Calculations on NbAl3O7 [Pnma] with MACE-MPA-0+D3(BJ) (machine-learned potential) (remark: without LO-TO splitting) yield a maximum zone-center phonon frequency (no LO-TO splitting) of 997 cm^-1. Calculations on Y3GeN [Pm-3m] with DFT-LDA yield a DOS within ~0.2 eV of E_F of 0.556 states/eV per atom. Calculations on Pd2AuCuSn4 [P-3m1] with mBEEF yield an E_f of -0.4 eV/atom. Calculations on KRbCs4Sb2 [P-6m2] with HSE yield a calculated minimum direct band gap of 0.841 eV. With rev-vdW-DF2, we obtain for PtSe2O8 [C2/m] (on the lattice of PtS2O8) a Voigt–Reuss–Hill shear modulus of 13.25 GPa, an E_Hill of 35.27 GPa and a VRH Poisson's ratio of 0.331. Calculations on ZnAgTe2 [Amm2] with PET-OMAD-S (machine-learned potential) yield a volume of 29 Å³ per atom. Calculations on GaHg2AgTe4 [I-4] with HSE yield an E_f of -0.3 eV/atom. Calculations on TiCoScSi2 [C2/m] with MS-B86bl yield a DOS within ~0.2 eV of E_F of 0.532 states/eV per atom. With PET-OMat-S (machine-learned potential), we obtain for InNi2 [P-3m1] an energy difference ΔE with respect to the P63/mmc phase of -20.94 meV/atom. With HSE, we obtain for ZrRuFeGe [F-43m] a calculated minimum direct band gap of 1.442 eV. Calculations on Pd3Pt3Ge8 [P2/m] (P2/m order with 100% unlike pairs) with PET-OMat-S (machine-learned potential) yield a volume of 18 Å³ per atom. Calculations on Fe4PtCo2 [I4mm] with HSE yield a magnetization M of 2.3 μB per atom.